DFT results

[PBEsol] Mg6Se4TeS (Cm): mean electronic dielectric constant ε∞ = 4.841, long-wavelength index of refraction (isotropic average) = 2.200